Calculations on Ba5Rh in Pmma with r²SCAN yield a density of states at the Fermi energy of 0.77 per eV per atom.
Calculations on Sr5Bi3 in P63/mcm with r2SCAN+rVV10 yield a Js of 0.037 T and a Fermi-level spin polarization of 27 %.
Calculations on Ba2CaS3 in Immm with r2SCAN+rVV10 yield a K/μ of 1.69, a longitudinal sound velocity vL of 4.79 km s⁻¹, a transverse elastic wave velocity vt of 2.76 km s⁻¹, a mean acoustic wave velocity of 3.06 km s⁻¹, a ΘD of 295 K and a minimum lattice thermal conductivity of 0.60 W m⁻¹ K⁻¹.
Calculations on Mg2VN3 in Cmc21 with r2SCAN with spin–orbit coupling yield an energy separation of the spin-split valence bands of 0.00 meV and a spin splitting of the conduction band of 0.00 meV.
Calculations on Sr2InSn6 in Immm with r²SCAN yield a bare intraband plasma frequency ħω_p of 4.50 eV, a minimum unscreened ħω_p over polarizations of 3.68 eV, a position of the lowest plasmon resonance of 12.09 eV, a solar-weighted absorptance of an optically thick sample of 42 %, a daylight transmission at 10 nm thickness of 18 % and a hyperbolic bandwidth of 0.00 eV.
Calculations on KNiVO4·H2O in Pmn21 with r2SCAN+U yield a per-atom electron population of the occupied K(3p) states of 6.0, a band center ε_3p − E_VBM of occupied K states of -11.74 eV, a per-atom electron population of the occupied Ni(3d) states of 8.2, a band center ε_3d − E_VBM of occupied Ni states of -2.47 eV, a per-atom electron population of the occupied V(3d) states of 3.0 and a band center ε_3d − E_VBM of occupied V states of -3.18 eV.
With r²SCAN, we obtain for Nb2FePd in P4/mmm a ΔEf of -0.09 eV/atom.
Calculations on Sr2AgGeSi2 in Fmmm with r²SCAN yield an absorption cross section per unit volume of a small sphere in water from 400 to 700 nm of 11 μm²/μm³ and an absorption cross section per unit volume of a small sphere in water from 700 to 1350 nm of 5.3 μm²/μm³.
With r²SCAN, we obtain for MnNbPdSe4 in Cm a mean Mn Bader volume of 11.9 Å3, a mean Pd Bader volume of 16.8 Å3, a mean Nb Bader volume of 13.6 Å3 and a mean Se Bader volume of 26.1 Å3.
With HSE06, we obtain for C18H10N2O in P-1 a theoretical min. direct gap of 2.55 eV and a theoretical band gap in the presence of spin-orbit coupling of 2.55 eV.
Calculations on Sc6Ni5Ir in Cmmm with r²SCAN yield an absorption cross section per unit volume of a small sphere in water from 400 to 700 nm of 20 μm²/μm³ and an absorption cross section per unit volume of a small sphere in water from 700 to 1350 nm of 8.5 μm²/μm³.
With HSE06, we obtain for LaHCl2 in P63/mmc a theoretical min. direct gap of 5.69 eV and a theoretical band gap in the presence of spin-orbit coupling of 5.69 eV.